Computed values

- Li₅GaN₂Te (space group P4/mmm), Sb at the Te position, 1 in 4: DFT (PBEsol) (remark: doubtful: the moment doesn't fit the electron count, so bands are partly filled on this k-mesh) total spin moment per cell 0.851 μ_B, maximum site-projected spin moment 0.134 μ_B
- Fe3Cu (space group Pm-3m): DFT (PBEsol) mass density 8.829 g/cm^3, mean nearest-neighbour (NN) spacing 2.486 angstrom, unit cell dimension a 3.516 angstrom, Cu–neighbour distance averaged over the 12 closest atoms 2.486 angstrom, Fe–neighbour distance averaged over the 12 closest atoms 2.486 angstrom